At the r2SCAN level, Sn4HfMg4GeF30 (P1, no. 1) shows a volume per atom of 13.9 Å3/atom.
According to r2SCAN, the (20-1) surface of Cs2PbS3 (C2/m) has a surface energy σ of 0.18 J/m^2.
According to r2SCAN, Zr3Hf2RbN6 (P-6m2, no. 187) has a volume per atom of 13.2 Å3/atom.
According to r2SCAN, Hf2CN (P6_3/mmc, no. 194) has a bulk modulus of 252 GPa.
According to r2SCAN, Sr2ScGaSe5 (Cmc21) has a magnetization M of 0.00 μB per atom.
At the r2SCAN level, Sn2ZnNiYb2 (Pmc2_1, no. 26) shows a volume per atom of 21.4 Å3/atom.
At the r2SCAN level, TaZr2BaC2N2 (R-3m, no. 166) shows a volume per atom of 13.8 Å3/atom.
According to r2SCAN, Au5Ca (P6/mmm, no. 191) has a bulk modulus of 112 GPa.
At the r2SCAN level, KZr3O2N2 (P63/mmc) shows a density ρ of 5.90 g cm⁻³, an E_hull (compound itself excluded from the hull) of 68 meV/atom, an E_coh of 6.46 eV atom⁻¹ and a density of states at the Fermi level of 0.38 per eV per atom.
According to r2SCAN, a (111) slab of AlZr3Ge2Si3 (Cmcm, no. 63) has a WF of 4.01 eV.
At the r2SCAN level, AlGa3CuNi3 (R3, no. 146) shows a bulk modulus of 157 GPa.
At the r2SCAN+rVV10 level, Ti2PbO6 (C2/m, no. 12) shows a formation energy from the elements of -2.58 eV atom⁻¹.